DFT results

Within r²SCAN+U, CuMoO$_4$-III (element: O) is found to have an energy of a vacancy of O in a face of 2.78 eV.
Within r2SCAN, fluorite CeO$_2$ is found to have an energy of a vacancy of O in a face of 3.22 eV.
Within r²SCAN+U with 1.5 eV on Fe, FeTi4Sn3O16 in C2/m (element: O, u: Fe 1.5) is found to have an energy of a vacancy of O in a face of 0.06 eV.
NiGa$_3$V$_4$O$_{16}$ in P-1 (element: O) was studied in r²SCAN+U, where its energy of a vacancy of O in a face equals -0.09 eV.